DFT results

At the r2SCAN-D4//ωB97X-D3(BJ) level, the gas-phase dissociation V(OMe) → V + OCH3 (remark: not checked against measurements; a ground state's spin is unsure) shows a bond strength (BDE, 0 K) of 4.36 eV. At the PBE0-D3(BJ)//ωB97X-D3(BJ) level, the gas-phase dissociation 2-C5F8 → CF3CCCF2CF2 + F (parent molecule: octafluoro-2-pentyne) (remark: not checked against measurements) shows a bond strength (BDE, 0 K) of 5.13 eV.